Computed values

Crystal; Space group; System; Method; Minimum N-Cu distance [Å]
copper; Fm-3m, no. 225; Ru_Cu-N_i pair, supercell of 108 sites, pair distance 4.08 Å, 1 shared host neighbour, N with 6 neighbouring Cu; DFT-r2SCAN; 1.90